Computed values

| Formula | Symmetry | Theory | Result |
|---|---|---|---|
| Nb3Ru3Ge2Si | P31m | r²SCAN | electric field gradient V_zz at Si -2.51 ×10²¹ V/m²; asymmetry parameter η of the Si EFG tensor 0.00 |
| NbNi9Ga2 | P4/mmm | r²SCAN | ⟨q_Bader⟩(Nb) 1.28 e; ⟨q_Bader⟩(Ni) -0.24 e; ⟨q_Bader⟩(Ga) 0.44 e |